formula; space group; functional; hole mass (harmonic mean over directions) [m_e]
Pb8SSe7; Amm2, #38; rev-vdW-DF2; 0.116